First-principles data

scandium oxide (Sc2O3) (R-3c), Pb incorporated on the Sc sublattice (PbSc), 3.57% Pb by DFT (LDA) => total spin moment m_s of the cell 1 μ_B, maximum local spin moment 0.361 μ_B
Ni (Fm-3m), neutral Ni interstitial, 27-atom cell by DFT-PBE (remark: doubtful: the k-mesh, or the interpolation on it, may be too coarse) => total spin moment m_s of the cell 17.09 μ_B
Al1 B2 N3 (P3m1), Si incorporated on the B sublattice (SiB) (site 2 of 4), 25% Si by DFT-PBEsol (remark: doubtful) => total spin moment m_s of the cell 0.341 μ_B, maximum local spin moment 0.040 μ_B
hafnium germanate (HfGeO4) (C2/c), neutral vacancy on the Ge sublattice (VGe), 24-atom cell by DFT (LDA) => total spin moment m_s of the cell 4 μ_B, maximum local spin moment 0.441 μ_B